Calculations on the (100) surface of Pd8Cu2In [C2/m] (13.2 Å film) with r²SCAN+rVV10 (remark: doubtful) yield a N(E) within ~0.2 eV of EF of 0.832 states/eV per atom.

Calculations on the (010) surface of Nb2W2Mo [Fmm2] (4.5 Å film) with HSE06 yield a N(E) within ~0.2 eV of EF of 0.832 states/eV per atom.

With MS-B86bl, we obtain for the (110) surface of ScAu2Al [Fm-3m] (11.5 Å film) a N(E) within ~0.2 eV of EF of 0.472 states/eV per atom.

Calculations on the (10-10) surface of FeCo3Ni8 [P-31m] (11.0 Å film) with PBEsol yield a N(E) within ~0.2 eV of EF of 1.246 states/eV per atom, a spin polarization around the Fermi energy of -72.62 % and a largest single-site spin moment (m_max) of 2.744 Bohr magnetons.

Calculations on a (11-20) thin film of Mg4Pt2GaGe (about 11 Å thick (on the ordered crystal's own axes), with Ag for the outermost Mg) with r2SCAN (remark: doubtful) yield a N(E) within ~0.2 eV of EF of 0.458 states/eV per atom.

Calculations on the (110) surface of VCrMnSi [F-43m] (4.0 Å film) with r2SCAN (remark: doubtful) yield a N(E) within ~0.2 eV of EF of 0.525 states/eV per atom, a spin polarization around the Fermi energy of -32.06 % and a largest single-site spin moment (m_max) of 3.072 Bohr magnetons.

Calculations on the (110) surface of Mg5Hf3 [P4/mmm] (8.8 Å film) with PBEsol yield a N(E) within ~0.2 eV of EF of 0.891 states/eV per atom.

Calculations on the (001) surface of CoSe2 [Fd-3m] (4.8 Å film) with r2SCAN yield a N(E) within ~0.2 eV of EF of 0.698 states/eV per atom.

Calculations on the (100) surface of Ti4MoN4 [I4/m] (9.9 Å film) with r²SCAN+SOC yield a N(E) within ~0.2 eV of EF of 0.512 states/eV per atom.

Calculations on the (100) surface of Ir4Al [I4/m] (9.0 Å film) with r2SCAN yield a N(E) within ~0.2 eV of EF of 0.807 states/eV per atom.

With r²SCAN+SOC, we obtain for the (010) surface of Pt2B [Fddd] (8.6 Å film) (remark: doubtful) a N(E) within ~0.2 eV of EF of 0.333 states/eV per atom.

Calculations on Mg3RhCu2 [P4/mmm] with PBEsol yield a N(E) within ~0.2 eV of EF of 0.334 states/eV per atom.

With PBEsol, we obtain for the (100) surface of MoRh4Pt4 [I4/mmm] (16.3 Å film) a N(E) within ~0.2 eV of EF of 1.175 states/eV per atom.

With mBEEF, we obtain for the (10-11) surface of Ag4In [R-3m] (7.7 Å film) a N(E) within ~0.2 eV of EF of 0.332 states/eV per atom.

Calculations on VCr5 [Cmmm] with PBEsol yield a N(E) within ~0.2 eV of EF of 0.561 states/eV per atom, a GH of 122.5 GPa, a polycrystalline Young's modulus (Hill) of 319.1 GPa, a polycrystalline Poisson's ratio ν (Hill average) of 0.302, a longitudinal wave velocity of the polycrystalline aggregate of 7.561 km/s and a S-wave velocity of the polycrystalline material of 4.028 km/s.

Calculations on a sheet of Pd5BiSe2 [I4/mmm] (2 layers) with r²SCAN-L (remark: doubtful) yield a N(E) within ~0.2 eV of EF of 0.583 states/eV per atom.

Calculations on the (010) surface of Y2ZnSn [P21/m] (8.4 Å film) with PBEsol yield a N(E) within ~0.2 eV of EF of 0.996 states/eV per atom.

With HSE12, we obtain for Rh5Ni [P4/mmm] a N(E) within ~0.2 eV of EF of 0.704 states/eV per atom.

With MS-B86bl, we obtain for the (110) surface of MgLa2Y [P4mm] (5.2 Å film) a N(E) within ~0.2 eV of EF of 1.516 states/eV per atom.

Calculations on the (001) surface of Ni5Si [Pmmn] (9.8 Å film) with PBEsol yield a N(E) within ~0.2 eV of EF of 1.267 states/eV per atom, a spin polarization around the Fermi energy of -34.26 % and a largest single-site spin moment (m_max) of 0.308 Bohr magnetons.

Calculations on Ag3Sn [I4/mmm] with MS0 yield a N(E) within ~0.2 eV of EF of 0.277 states/eV per atom and an average band velocity magnitude at EF of 9.549 10⁵ m/s.

With OFR2, we obtain for a (100) thin film of Pd8Au3 (about 8 Å thick ({510} on the underlying cubic axes), with Pt for the outermost Pd) a N(E) within ~0.2 eV of EF of 1.496 states/eV per atom.

Calculations on the (110) surface of Ti3Fe2Pd [P4/mmm] (10.1 Å film) with optB86b-vdW yield a N(E) within ~0.2 eV of EF of 0.804 states/eV per atom.

With PBEsol, we obtain for the (110) surface of NbRh2Al [P4/mmm] (8.1 Å film) a N(E) within ~0.2 eV of EF of 0.824 states/eV per atom.

Calculations on the (10-10) surface of MgScCu2 [P63/mmc] (3.8 Å film) with r²SCAN+rVV10 yield a N(E) within ~0.2 eV of EF of 0.695 states/eV per atom.

With PBEsol, we obtain for SrZnSn2 [P21/m] a N(E) within ~0.2 eV of EF of 0.245 states/eV per atom, a GH of 24.21 GPa, a polycrystalline Young's modulus (Hill) of 61.91 GPa, a polycrystalline Poisson's ratio ν (Hill average) of 0.279, a longitudinal wave velocity of the polycrystalline aggregate of 3.587 km/s and a S-wave velocity of the polycrystalline material of 1.987 km/s.

Calculations on the (10-11) surface of Sc4HfN4 [R-3m] (8.2 Å film) with HSE03 yield a N(E) within ~0.2 eV of EF of 0.279 states/eV per atom.

With HSE06, we obtain for the (0001) surface of Mg2RuIn [P63/mmc] (4.2 Å film) (remark: doubtful) a N(E) within ~0.2 eV of EF of 0.638 states/eV per atom.

With r2SCAN, we obtain for the (11-20) surface of CoPd2Ni4 [R3m] (3.9 Å film) a N(E) within ~0.2 eV of EF of 0.862 states/eV per atom, a spin polarization around the Fermi energy of -65.34 % and a largest single-site spin moment (m_max) of 2.190 Bohr magnetons.

Calculations on the (101) surface of Ti5PdSb2 [I4/mcm] (11.5 Å film) with r²SCAN+SOC yield a N(E) within ~0.2 eV of EF of 1.129 states/eV per atom.

Calculations on the (100) surface of BaZn2Bi2 [I4/mmm] (10.0 Å film) with HSE06 yield a N(E) within ~0.2 eV of EF of 0.155 states/eV per atom.

With r²SCAN+SOC, we obtain for the (110) surface of Hf2MoRu [P4/mmm] (4.6 Å film) a N(E) within ~0.2 eV of EF of 1.036 states/eV per atom.